{"compound": "Ge7Si9", "space_group": "Cm", "method": "optB86b-vdW", "calculated widest DOS gap near the Fermi level EF [eV]": 0.401, "calculated energy gap between occupied and unoccupied states [eV]": 0.401}